According to DFT-PBEsol, a neutral H interstitial in TiGeO4 [Cm] (36-atom cell) has a calculated largest eigenvalue gap in the neighborhood of the Fermi level of 2.783 eV and a calculated HOMO-LUMO gap of 0.000 eV.

At the vdW-DF-cx level, O8Ti3W [No. 3] (remark: doubtful: it includes the strain energy of another functional's geometry) shows an energy of mixing ΔE_mix (reference states: WO2 and TiO2, both in space group Pbcn) of 53.84 meV atom⁻¹.

According to HSEsol, AlGa6In5O18 [No. 1] has a median photon energy hν for optical transitions of 10.75 eV.

According to MACE-MPA-0 (machine-learned potential), a neutral Ba vacancy in BaMg2Ag4 [I4/mmm] (28-atom cell, from the pure elements) has a defect formation enthalpy ΔHf of 2.45 eV.

At the DFT-r2SCAN level, the (11-20) surface of RbGaSbH [P3m1] (6.5 Å film) shows an electron affinity (EA) of 2.54 eV.

At the PET-MAD-S 1.6+D3(BJ) (machine-learned potential) level, BiNSr2Zn [No. 11] shows a Hill shear modulus of 28.40 GPa, a Hill Young's modulus EH of 70.91 GPa, a Voigt-Reuss-Hill Poisson ratio ν_VRH of 0.249, an isotropic aggregate VP of 3.730 km/s, a transverse sound velocity vt of the polycrystalline aggregate of 2.158 km/s and a Debye temperature (elastic) of 243.1 K.

According to DFT-HSE06, vanadium at the Si position in stannite Cu2SiTe4Zn (on 1 of 4 sublattice sites) (remark: doubtful: it includes the strain energy of another functional's geometry) has a substitutional energy of -0.38 eV.

At the DFT-r2SCAN level, a (100)-oriented surface of CdPb2SeTe2 [No. 12] (13.0-Å-thick slab) shows an ionization potential (IP) of 4.79 eV.

According to DFT-HSE06, a (11-20) surface slab of RbS2Sc (approx. thickness 10 Å, K instead of the outermost Rb) has a calculated minimum direct energy gap of 2.712 eV.

At the DFT-PBEsol level, a (0001)-oriented surface of Co4Fe [No. 164] (20.2-Å-thick slab) shows a net magnetization of 1.70 μ_B/atom.

According to DFT-r2SCAN, the point defect Al_{Sn} (next to 2 Ag, 6 Cu and 4 Ni) in AgCu4Ni4Sn3 [No. 8] (on 1 of 9 sublattice sites) has a near-Fermi-level density of states (DOS, window half-width ≈ 0.4 eV) of 0.472 states/eV per atom.

At the DFT-HSE06 level, a (100)-oriented surface of BiPd3 [No. 51] (11.7-Å-thick slab) shows a calculated electronic band gap of 0.00 eV.